First-principles data

Calculations on MgLa2CoC (space group P4/mmm, tetragonal) with DFT (PBEsol) yield a DOS within ~0.2 eV of EF of 0.713 states/eV per atom, a G_Hill of 32.09 GPa, a Hill Young's modulus EH of 85.00 GPa, an elastic stiffness c11 of 148.3 GPa, an elastic stiffness c12 of 27.30 GPa and an elastic stiffness c13 of 38.30 GPa.

Calculations on C12H16CdN2Te8 (space group C2/m, monoclinic) with rVV10 yield an enthalpy of formation of 0.2 eV atom⁻¹.

With hybrid DFT (HSE06), we obtain for GeZr2C2Sn (space group I-4m2) a volume per atom of 19 Å3/atom.

With SevenNet-l3i5 (machine-learned potential), we obtain for LaGa2Sb (space group P4/mmm, tetragonal) a wavenumber of the lowest-lying optical phonon at the Brillouin zone centre (negative if imaginary) of -53.14 cm-1.

Calculations on Mg4Te3S (space group Amm2, orthorhombic) with hybrid DFT (HSE06) yield a theoretical bandgap of 2.5 eV.

With MACE-MPA-0 (machine-learned potential), we obtain for NaFeP (space group P4/nmm, tetragonal) a volume per atom of 16 Å3/atom.

Calculations on BaPbSc4O8 (space group F-43m) with DFT (r2SCAN) yield a volume per atom of 15 Å3/atom.

With CAM-B3LYP+SOC, we obtain for TlLuTe2 (space group P63/mmc) (on the lattice of CsLuTe2) an elastic stiffness c33 of 35.56 GPa, an elastic stiffness c44 of 4.00 GPa, a VRH Poisson's ratio of 0.272, a speed of sound (longitudinal, polycrystalline) of 2.138 km s⁻¹, a polycrystalline transverse sound velocity of 1.196 km s⁻¹ and a θD^el of 116.6 K.

Calculations on Mg5Pd4Fe (space group P4/mmm, tetragonal) with DFT (r2SCAN) yield a spin polarization near EF of -21.63 % and a largest local spin magnetic moment μ_spin of 2.986 Bohr magnetons.

With DFT (r2SCAN), we obtain for Nb5MoCu4 (space group P4/mmm, tetragonal) a mass density of 8.835 g/cm³, a mean distance to the closest neighbouring atom of 2.706 Å, a lattice parameter along the a axis of 3.302 Å, a unit-cell parameter c of 14.04 Å and an avg. NN distance at the Cu site (14 neighbors) of 2.891 Å.

With MACE-MPA-0 (machine-learned potential), we obtain for Ti3NbC3 (space group Cmcm, orthorhombic) a volume per atom of 12 Å3/atom.

With hybrid DFT (HSE06), we obtain for MnFeCo20Pd2 (space group Amm2) a theoretical bandgap of 0.0 eV.

With DFT (PBEsol), we obtain for SnGeSe4 (space group P-42c, tetragonal) a lattice parameter along the a axis of 5.824 Å, a unit-cell parameter c of 9.947 Å, a mass density of 4.993 g/cm³ and a mean distance to the closest neighbouring atom of 2.407 Å.

Calculations on Zr2Si (dizirconium silicide) (space group P4/nmm, tetragonal) with DFT (r2SCAN) yield an enthalpy of formation of -0.7 eV atom⁻¹. As measured, Zr2Si (CuAl2 type, I4/mcm) has a formation enthalpy of -50 kcal/mol, or -0.723 eV/atom (298 K).

Calculations on Mg2CdS2Te (space group Cmc21, orthorhombic) (+3% equibiaxial strain in (001)) with DFT (r2SCAN) yield a theoretical minimum vertical band gap of 2.592 eV.

Calculations on Ag4CuAuNb2Te8 (space group I-4m2, tetragonal) (P = 4.5 GPa) with hybrid DFT (HSE06) yield a volume change of -14.20 %.

Calculations on Au3Sn (space group Pmmn, orthorhombic) with BEEF-vdW yield a DOS within ~0.2 eV of EF of 0.251 states/eV per atom.

With PET-MAD-S 1.6 (machine-learned potential), we obtain for Zr3ZnP (space group Cmcm, orthorhombic) (remark: doubtful: it relaxed to a cell whose proportions differ from the given one's by over 8%) a G_Hill of 50.38 GPa, a Hill Young's modulus EH of 132.0 GPa, a VRH Poisson's ratio of 0.310, a speed of sound (longitudinal, polycrystalline) of 5.462 km s⁻¹, a polycrystalline transverse sound velocity of 2.866 km s⁻¹ and a θD^el of 351.4 K.

Calculations on ScZrRuIn (space group P4mm, tetragonal) with PET-MAD-S 1.6 (machine-learned potential) (remark: without LO-TO splitting) yield a highest-frequency Γ mode without LO–TO splitting of 248 cm-1.

Calculations on Al6NP4As (space group P3m1, trigonal) (P = 6 GPa) with M06-SX yield an onset energy of strong light absorption (abs. coeff. 10/μm) of 4.269 eV, a 589 nm reflectivity of 22.95 %, a real part of the complex refractive index at 589 nm of 2.839, a k at 589 nm of 0.024, a real part of the complex refractive index at 193 nm of 2.454 and a k at 193 nm of 3.220.

Calculations on Ti3TaCu3 (space group R3m, rhombohedral) with DFT (PBEsol) yield a DOS within ~0.2 eV of EF of 1.032 states/eV per atom.

Calculations on Ti2CdI4 (space group C2/m) with SOGGA (remark: without LO-TO splitting) yield a highest-frequency Γ mode without LO–TO splitting of 287 cm-1.

Calculations on NbPt (space group Pm-3m) with PET-OMAD-S (machine-learned potential) yield a ΔE (vs. Pmma phase) of 409.4 meV/atom.

Calculations on HgMoO4 (mercury(II) molybdate) (space group P2/c, monoclinic) with DFT (PBEsol) (remark: doubtful: two programs disagree under PBEsol) yield a 589 nm reflectivity of 28.81 %.